PBEsol run on orthorhombic TaNb₇P₈ (Cmm2) finished: ΔEf = -1.1 eV per atom
SCAN+rVV10 run on Rh2O3(II)-type Al₂O₃ (remark: doubtful: it includes the strain energy of another functional's geometry) finished: ΔEf = -3.4 eV per atom; vs measured: Al2O3 (phase not stated): formation enthalpy -3.474 eV/atom (298.15 K)
rev-vdW-DF2 run on orthorhombic GeS finished: ΔEf = -0.4 eV per atom; vs measured: formation enthalpy -69 kJ/mol (298 K)
r2SCAN+D3(BJ) run on monoclinic Nb₂WS₆ (C2/m) finished: ΔEf = -1.1 eV per atom
LDA run on Ba2Mg2PbGe (Imma) finished: ΔEf = -0.6 eV per atom
PBEsol run on monoclinic Fe₃Ni₂Cu (C2) finished: ΔEf = 0.1 eV per atom
r2SCAN run on monoclinic Cd₂MgHg₃Zn₂S₈ (C2) finished: ΔEf = -0.7 eV per atom
r2SCAN run on rhombohedral ZnSe (R3m) finished: ΔEf = -0.8 eV per atom; vs measured: ZnSe (F-43m): formation enthalpy -163 kJ/mol (298 K)
SCAN+rVV10 run on tetragonal LaAgMo₂O₈ (I4̄) (remark: doubtful: it includes the strain energy of another functional's geometry) finished: ΔEf = -2.4 eV per atom
PET-MAD-S 1.6 (machine-learned potential) run on MgHf4Zn5 (P4/mmm) (remark: doubtful: it relaxed to a cell whose proportions differ from the given one's by over 8%) finished: ΔEf = -0.2 eV per atom
r2SCAN+D3(BJ)-ATM run on hexagonal KAg₂ (P6₃/mmc) (remark: doubtful: it includes the strain energy of another functional's geometry) finished: ΔEf = 0.0 eV per atom
PBEsol run on orthorhombic YAlC (Cmcm) finished: ΔEf = -0.5 eV per atom